Hg2STe (space group P3m1), (0001) biaxial strain, ε∥ = +2%, ε⊥ = 0 by r²SCAN -> energy relative to the unstrained structure 7.426 meV atom⁻¹, mean in-plane stress (negative in compression) 1.882 GPa